DFT results

## monoclinic Ga2Ag2TeS3 (No. 5)
perturbation theory (r2SCAN) results
ε_inf specified in the AMSET settings: 7.1

## tetragonal MgAg2GeSe4 (No. 121), temperature: 900, bands: hse06, carriers: holes, doping: 19
perturbation theory (r2SCAN) results
ε_inf specified in the AMSET settings: 7.4

## orthorhombic GaSbTe (No. 62), temperature: 600, bands: hse06, carriers: electrons, doping: 19
perturbation theory (r2SCAN) results
ε_inf specified in the AMSET settings: 12.1

## orthorhombic Bi2In2Na2Sb5As (No. 31)
perturbation theory (r2SCAN) results
ε_inf specified in the AMSET settings: 13.6